Compound, Symmetry, System, Theory, Remark, Result
gaseous Pt(OH)(acac), -, name: (acetylacetonato)(hydroxo)platinum, B2GP-PLYP-D3(BJ)//ωB97X-D3(BJ), not checked against measurements; spin-contaminated, VDE of the anion 2.47 eV
clean Si(100)-p(2×2) asymmetric-dimer surface after addition of 13.5 F/nm², -, "one impact of a neutral 15 eV Ar atom, incident along the normal, aimed at a point 0.1 Å from the highest atom, which is F, on a line that passes 0.10 Å from F 1.0 Å above the top and 1.01 Å from Si 0.2 Å below the top, slab at 0 K, depths below the host's highest atom, negative above it", r²SCAN molecular dynamics, "one trajectory, not a mean", projectile dNN (t = 1.3 fs) 3.24 Å; projectile dNN (t = 8.9 fs) 2.59 Å; projectile dNN (t = 16.7 fs) 1.98 Å; projectile dNN (t = 23.9 fs) 1.69 Å; projectile dNN (t = 27.8 fs) 1.77 Å; projectile dNN (t = 55.4 fs) 2.70 Å
am-Ga₂O₃, -, "O atom (bonded to 2 Ga; 3.32 Å from the defect) at an O vacancy holding one H (charge +1; as H on metal; the missing O was bonded to 3 Ga; nearest metals Ga at 1.7 Å, Ga at 1.9 Å, Ga at 2.3 Å, Ga at 3.0 Å and Ga at 3.7 Å)", r2SCAN, "not checked against measurements; a learned potential made the glass; without the cell's charged background, about 0.2 eV higher per unit of positive charge; with the core hole its sign may differ", initial-state ΔBE(O 1s) vs. the O mean in the defect-free film -0.51 eV; initial-state chemical shift of the O 1s XPS binding energy from the same atom's defect-free value 0.23 eV
gallium antimonide, No. 216, "substitutional Be solute on the Ga site at a coherent (111) twin boundary, rotation twin, q = -1", HSE06 on r²SCAN geometries, not checked against measurements, "dopant segregation energy at the site closest to the fault plane, taken from the side of the polar fault with the lower dopant energy, negative values meaning segregation is favored 0.037 eV; dopant segregation energy at the most favorable site near the fault, taken from the side of the polar fault with the lower dopant energy, negative values meaning segregation is favored 0.008 eV"
N on O's site near the interface of amorphous HfO2 on amorphous InGaZn4O7, -, "1.7 Å into the amorphous HfO2 from interface 2, at a site bonded to 3 Hf", HSE06, one site in one model; one charge is only metastable; this method missed its lab check, (+1/0) charge transition level above the VBM of amorphous InGaZn₄O₇ 2.59 eV; energy from the +1/0 transition level up to the amorphous InGaZn₄O₇ CBM -0.12 eV; (+1/0) charge transition level above the VBM of amorphous HfO₂ 2.56 eV; energy from the +1/0 transition level up to the amorphous HfO₂ CBM 2.99 eV
α-alumina, -, "Cu–C complex (Cuᵢ–C_O), charge 0, spin 1/2, about C1 symmetry, nucleus: O with 4 Al at 1.88 to 2.12 Å and 1 Cu at 2.06 Å, 2.06 Å from the atom with the most spin", DD-PBE0 on HSE06 geometries, -, ¹⁷O hyperfine coupling (Axx + Ayy + Azz)/3 -35.6 MHz; ¹⁷O anisotropic HFCC A_aniso (A∥ = A_iso + 2A_aniso) -7.98 MHz; eQV_zz/h at the ¹⁷O nucleus 1.44 MHz; Voronoi atomic spin population ρ 0.042 electrons
gallium nitride, -, "H–Mn complex (Hᵢ–Mn_Ga), charge +1, spin 2, about Cs symmetry, nucleus: Ga with 4 N at 1.94 to 1.97 Å, 3.34 Å from the atom with the most spin, mean of 2 alike", PBEsol on HSE06 geometries, the isotropic part lacks core polarization, ⁶⁹Ga isotropic hyperfine coupling 27.4 MHz; anisotropic part (A∥ − a_iso)/2 of the ⁶⁹Ga hyperfine interaction 1.46 MHz
4H-silicon carbide, -, "Zn replacing Si (Zn_Si), at the h site of Si, total magnetic moment 1 μ_B for q = -1 and 0 μ_B for q = -2", HSE06, such energies were too low in their lab check, "vertical optical emission energy, conduction band to defect, charge -1 before capture 1.49 eV; vertical optical transition energy for electron ionization at q = -2 2.23 eV; vertical emission energy for radiative hole capture at charge state -2 0.91 eV; vertical valence-band-to-defect transition energy, initial charge -1 1.65 eV"
bimolecular gas-phase exchange ZrH₂Cl₂ + SiH₄ → ZrH₃Cl + SiH₃Cl, -, -, ωB97X-D3(BJ), -, newly formed Zr–H bond distance in product 1 1.84 Å; Mayer bond order of the new Zr-H bond in the first product 0.96; Hirshfeld partial charge on the Zr atom of the first product 0.70 e; newly formed Si–Cl bond distance in product 2 2.05 Å; second-product Mayer bond order for the newly created Si–Cl bond 1.13; Si Hirshfeld charge (product 2) 0.34 e
"one In atom on the otherwise adsorbate-free, distorted (100) surface of cubic TaN", -, before reaction with the surface, RPBE, "the same calculation in r2SCAN+rVV10 missed its lab check; a soft, vacancy-free slab, unlike the real crystal", adsorption energy relative to the isolated gas-phase atom (positive = exothermic) 1.64 eV
hydroxylated wurtzite ZnO(0001) surface with a bridging OH density of 5.6 nm⁻², -, "reaction O-H* + O-Zn(OH)* → (O)2Zn* + H2O (condensation; following O-H* + ZnMe2 → O-ZnMe* + CH4 and then O-ZnMe* + H2O → O-Zn(OH)* + CH4; the grafted Zn is bonded to one O and one OH of the surface), 1.08 nm² simulation cell", r²SCAN+rVV10, the polar slab has an unscreened field, zero-point energy correction to the activation energy 0.01 eV
tetragonal strontium titanate, -, "Cr replacing Ti (Cr_Ti), charge +1, spin 1/2, about C1 symmetry, nucleus: O with 1 Ti at 1.83 Å, 1 Cr at 2.11 Å and 3 Sr at 2.67 to 2.78 Å, 2.11 Å from the atom with the most spin", HSE06, some of the distortion may be the host's own, smallest-magnitude principal value of the ¹⁷O hyperfine tensor -0.10 MHz; principal component of A(¹⁷O) with the second-largest magnitude 0.66 MHz; principal component of A(¹⁷O) with the largest absolute value -4.96 MHz; core correction A1c to the ¹⁷O Fermi-contact hyperfine coupling 0.46 MHz
α-cristobalite SiO₂(101) surface with 4.9 single silanol groups per nm², -, "band of the Si-O stretch of OH bonded to Si (mixed with the bend of OH bonded to Si; motion of the slab's own bonds; the lower in wavenumber of 2 such; one mode per cell) at the reacting site after the step O-SiMe3* + AlMe3 → O-AlMe2* + SiMe4 (earlier: SiMe3(NMe2) binds at O-H and loses NMe2 as HNMe2), slab model with a cell area of 1.6 nm²", rev-vdW-DF2, such values missed their lab check in r2SCAN+rVV10; the product may have lower forms, harmonic vibrational wavenumber ν̃ 909 cm^-1
aluminum antimonide, -, "H replacing Sb (H_Sb), charge state -2, H relaxed off-center, resembling an interstitial–vacancy pair", r²SCAN + T-matrix, "not checked against measurements; the defect's scattering is probably a little low; a charged defect's resonance can depend on the cell's size; rough, as an atom is too loosely held to be harmonic", "lowest resonant phonon-scattering frequency, sharp or broad, from the scattering phase shifts 0.89 THz"
(0001) surface of β-Si₃N₄ with OH and NH coverages of 6.0 and 6.0 nm⁻², -, "F atom (bonded to B) of intact adsorbed BF3, adsorption density 0.67 nm⁻²", r²SCAN+rVV10, "the surface is metastable, as it has a lower form; a bond of the surface opens", F–B bond length 1.36 Å; perpendicular height above the outermost heavy atom of the adsorbate-free substrate 2.2 Å
gallium arsenide, -, "Sn–Be complex (Sn_Ga–Be_Ga), charge-state-specific ground-state geometry", r2SCAN, -, "algebraically smallest eigenvalue of Pij, the elastic dipole tensor, in the 0 charge state (positive if the crystal expands) -0.6 eV; second-largest principal component of the elastic dipole tensor for charge state 0 (positive if the defect expands the lattice) -0.6 eV; P1 in the 0 charge state (elastic dipole principal values ordered P1 ≥ P2 ≥ P3, positive for dilatation of the crystal) -0.5 eV"